* aluminum nitride (AlN), substitutional O impurity at the N site complexed with a missing Al atom, charge -1, spin 1/2, about C1 symmetry, nucleus: Al with 4 N at 1.86 to 1.89 Å, 1.86 Å from the atom with the most spin: HSE (remark: the isotropic part lacks core polarization) isotropic ²⁷Al HFCC -29.4 MHz, axial part b of the aluminum-27 hyperfine interaction (A∥ = A_iso + 2b) 1.42 MHz
* α-alumina, Al self-interstitial, charge -2, spin 1/2, about C3 symmetry, nucleus: Al with 3 O at 1.80 Å and 1 Al at 2.25 Å, part of the defect, 2.42 Å from the atom with the most spin: HSE (remark: the state is in doubt; the isotropic part lacks core polarization) isotropic ²⁷Al HFCC 419 MHz, axial part b of the aluminum-27 hyperfine interaction (A∥ = A_iso + 2b) 43.4 MHz